Formula; Symmetry; Case; Method; Result
trigonal GePt2S4Se2; #156; -; rev-vdW-DF2; formation energy -0.36 eV per atom
trigonal NaScW2O8; #164; lattice parameters set to NaAlW2O8 values; r²SCAN; calculated band gap 4.55 eV